Simulation summary

| formula | symmetry | case | functional | remark | electron work function [eV] | experiment |
|---|---|---|---|---|---|---|
| TiPS3 | R-3, #148 | two-dimensional (2D) nanosheet, 3 layers | DFT (LDA) | doubtful | 4.40 | - |
| vanadium nitride(10-10) surface | P63/mmc, #194 | 7.1 Å film | RPBE | - | 3.88 | VN (Fm-3m): work function = 2.75 eV (thermionic emission) |